At the transition-state theory on optB88-vdW//r²SCAN+rVV10 (no better than guessing on published processes) level, the initial uptake of bis(ethylcyclopentadienyl)ruthenium after the inhibitor butylphosphonic acid (100 Pa; a layer with a one-molecule gap in each cell wherever it stays) on pristine Ru(0001) against hydroxylated m-ZrO2(-111) carrying 4.5 μ-OH per nm² (precursor pressure of 10 Pa) (remark: r2SCAN+rVV10 missed its lab check on sticking probabilities; first steps on ideal surfaces, not a film's selectivity; this approach missed its lab check on selectivity; uptake on Ru(0001) is rough; uptake on ZrO2 is rough) shows a log10 of the uptake rate ratio of Ru(0001) to ZrO2 at 250 °C of 5.4.